| Compound | Symmetry | Method | Result |
|---|---|---|---|
| Ca2In8Pd | P4/mmm | PET-MAD-S 1.6 (machine-learned potential) | elastic constant C44 25.72 GPa; Poisson's ratio (Hill average) 0.276 |
| Ag2As2CaSr | P-3m1 | PET-OMAD-S (machine-learned potential) | elastic constant C44 27.54 GPa; Poisson's ratio (Hill average) 0.263; longitudinal speed of sound in a polycrystal 4.010 km/s; transverse speed of sound in a polycrystal 2.274 km/s; elastic Debye temperature 265.6 K |
| Hf6N7Ti | R-3m | PET-MAD-S 1.6 (machine-learned potential) | elastic constant C44 180.3 GPa; Poisson's ratio (Hill average) 0.257 |
| AgCu5Ni | I4mm | EAM (force field) | elastic constant C44 57.50 GPa; Poisson's ratio (Hill average) 0.365; longitudinal speed of sound in a polycrystal 4.217 km/s; transverse speed of sound in a polycrystal 1.945 km/s; elastic Debye temperature 279.6 K |